r²SCAN gives PbPa$_{2}$C in P6$_{3}$/mmc a magnetic moment of 0.00 Bohr magnetons per atom. r2SCAN+rVV10 gives RbTiO$_{10}$N$_{3}$ in P2$_{1}$/c a formation energy per atom of -1.16 eV per atom.